Calculated properties

| formula | symmetry | system | theory | result | experiment |
|---|---|---|---|---|---|
| reidite (ZrSiO4) | I41/a | Pt substitutional on Si, substituted fraction x = 1/8 | DD-RSH-CAM | calculated widest gap near the Fermi level 4.747 eV; calculated gap between filled and empty levels 4.747 eV | undoped ZrSiO4 (phase not stated): band gap 6.5 eV |
| CdSnS2 | P63mc | (11-20) surface, 4.0 Å slab | LDA | ionization potential 5.40 eV | - |
| ordered Ga0.8Al0.2P0.2Sb0.8 | R3m | - | HSE06 | density of states within about 0.4 eV of the Fermi level 0.031 states/eV per atom | - |
| InS | R-3m | two-dimensional structure, 2-layer | LDA | electron affinity 5.11 eV | - |